{"compound": "Ga4Sb3As", "space_group": "P-43m", "method": "r²SCAN", "remark": "doubtful: it includes the strain energy of another functional's geometry", "formation energy referenced to the F-43m phases of GaAs and GaSb [meV atom⁻¹]": 23.93}
{"compound": "CuAu-ordered Ga2SbAs", "space_group": "P-4m2", "method": "TPSS", "remark": "doubtful: it includes the strain energy of another functional's geometry", "formation energy referenced to the F-43m phases of GaAs and GaSb [meV atom⁻¹]": 31.05}
{"compound": "Ga4SbAs3", "space_group": "P-43m", "method": "PBE", "remark": "doubtful: it includes the strain energy of another functional's geometry", "formation energy referenced to the F-43m phases of GaAs and GaSb [meV atom⁻¹]": 21.97}